Calculated properties

- InTi4N3 in P63/mmc: r²SCAN resistivity at 300 K of a square wire 8 nm wide in r2SCAN, with any correction for spin-orbit coupling 94.1 μΩ cm, Drude lifetime of the electrons at 300 K in r2SCAN, with any correction for spin-orbit coupling 27.5 fs, phonon-limited resistivity at 77 K by Ziman's formula 4.30 μΩ cm, plasma energy in r2SCAN, with any correction for spin-orbit coupling 1.66 eV, rise of the phonon-limited resistivity with temperature at 300 K in r2SCAN, with any correction for spin-orbit coupling 0.447 % per K, ratio of the highest to the lowest resistivity by direction in r2SCAN, with any correction for spin-orbit coupling 1.15
- K2Al2Sb2O7 in P-3m1: HSE06 net moment 0.00 μB per atom
- LuMoO4 in I41/a, window: 120 400: r²SCAN highest vibration at Γ, without the longitudinal shift 811 cm⁻¹
- L12-ordered CuAu3: r²SCAN spin polarisation of the current, negative for the minority spin 0.00 %, lowest plasma frequency of any direction 7.85 eV, highest plasma frequency of any direction 7.85 eV, resistivity times mean free path 10.1 10⁻¹⁶ Ω m², resistivity times mean free path, along the best axis 10.1 10⁻¹⁶ Ω m², resistivity times mean free path, along the worst axis 10.1 10⁻¹⁶ Ω m²